Calculated properties

[PBEsol + spin-orbit coupling + Landauer transport] Σ19 (331)[1-10] symmetric tilt grain boundary in fcc Au (remark: the same calculation in r2SCAN missed its lab check): ASR (area-specific resistance) = 0.369 fΩ m², average probability of electron reflection = 24.6 %, Landauer conductance per unit cross-sectional area = 0.6669 ×10¹⁵ S/m²